When Sn6GeSi5 [P3m1, #156] (under biaxial strain of +1.5% in the (11-20) plane) is calculated with r²SCAN, the lattice strain perpendicular to the (11-20) planes is -1.115 %.
We ran r²SCAN on Ti5Al2C3 [R-3m] (+2% biaxial strain in the (11-20) plane) and found that its lattice strain perpendicular to the (11-20) planes is -0.732 %.
When NiAs-type aluminum phosphide (under biaxial strain of -2.25% in the (11-20) plane) is calculated with r²SCAN, the lattice strain perpendicular to the (11-20) planes is 1.680 %.
When Co2TiSi6 [P-3m1, #164] (under biaxial strain of -1% in the (11-20) plane) is calculated with r²SCAN, the lattice strain perpendicular to the (11-20) planes is 0.835 %.
We ran r²SCAN on corundum-type vanadium sesquioxide (under biaxial strain of -1% in the (11-20) plane) and found that its lattice strain perpendicular to the (11-20) planes is 1.490 %.
When C40 VSi2 [P6222] (-0.5% biaxial strain in the (11-20) plane) is calculated with r²SCAN, the lattice strain perpendicular to the (11-20) planes is 0.166 %.
We ran HSE on Mg5HgS4Se2 [P3m1] (-4.5% biaxial strain in the (11-20) plane) and found that its lattice strain perpendicular to the (11-20) planes is 5.344 %.
When iridium trioxide [R-3c, #167] (under biaxial strain of +1% in the (11-20) plane) is calculated with r²SCAN, the lattice strain perpendicular to the (11-20) planes is -0.420 %.
When α-molybdenum diboride [P6/mmm, #191] (under biaxial strain of -3% in the (11-20) plane) is calculated with r²SCAN, the lattice strain perpendicular to the (11-20) planes is 2.005 %.
When In9Ir2Sr [P6/mmm, #191] (under biaxial strain of -1.2% in the (11-20) plane) is calculated with r²SCAN, the lattice strain perpendicular to the (11-20) planes is 1.017 %.
When Al2In2P3Sb [R3m, #160] (under biaxial strain of -3% in the (11-20) plane) is calculated with r²SCAN, the lattice strain perpendicular to the (11-20) planes is 2.267 %.
When praseodymium oxysulfide [P-3m1, #164] (under biaxial strain of +0.5% in the (11-20) plane) is calculated with GGA-PBEsol, the lattice strain perpendicular to the (11-20) planes is -0.323 %.
When Al2TeO6 [P-31m, #162] (under biaxial strain of +3% in the (11-20) plane) is calculated with HSE, the lattice strain perpendicular to the (11-20) planes is -1.847 %.
When Fe2Ni [P-3m1] (-1% biaxial strain in the (11-20) plane) is calculated with GGA-PBEsol, the lattice strain perpendicular to the (11-20) planes is 0.605 %.
When Pt4UB [P6/mmm, #191] (under biaxial strain of +1% in the (11-20) plane) is calculated with GGA-PBEsol, the lattice strain perpendicular to the (11-20) planes is -0.917 %.
When ordered CdSe0.5Te0.5 [P3m1, #156] (under biaxial strain of +3% in the (11-20) plane) is calculated with HSE, the lattice strain perpendicular to the (11-20) planes is -2.699 %.